DFT (PBE) gives the (110) surface of HfTa2C3 in I4/mmm (9.0 Å film) (remark: doubtful: it includes the strain energy of another functional's geometry) a surface formation energy of 1.5 J/m2.
SCAN predicts that the (010) surface of Ge2SiC3 in Cm (t_film = 8.0 Å) has an E_vac − EF of 4.7 eV.
DFT (PBE) gives the (001) surface of Hf3S4 in C2/m (5.6 Å film) an E_vac − EF of 3.6 eV.
r2SCAN meta-GGA gives a neutral O vacancy defect (VO) in NiP2O6 in P-31m (27-atom supercell) (remark: not the ground state) a total spin moment ms of the cell of 6 μB and a maximum local spin moment of 1.729 μB.
PBE+D3(BJ) gives a nanosheet of In6Se5S in Cm (2 layers thick) (remark: doubtful) a CBM depth below vacuum of 4.7 eV.
DFT (PBEsol) predicts that the (110) surface of VAu4 in I4/m (t_film = 4.5 Å) has a magnetic moment per atom of 0.4 Bohr magnetons per atom.
PET-OMAD-S+D3(BJ) (machine-learned potential) gives PbSiCl6 in C2 a mean atomic volume of 28 Å^3/atom.
HSEsol gives the (10-10) surface of CrPtTe2 in P-3m1 (t_film = 10.9 Å) a computed band gap of 0.0 eV.
GLLB-SC gives a nanosheet of alpha-TiNBr in Pmmn (2 layers thick) a computed band gap of 1.6 eV.
DFT (PBEsol) predicts that the (001) surface of CoNiGeSi in P21/m (t_film = 11.7 Å) has an electronic density of states near the Fermi level (within about 0.2 eV) of 0.482 states/eV per atom.
r²SCAN+SOC predicts that W3Ge2Si4 in C2/m has an electronic density of states near the Fermi level (within about 0.4 eV) of 0.151 states/eV per atom.
HSE06@PBE predicts that Li2Al2SiGe3O12 in P1 has a computed band gap of 5.5 eV.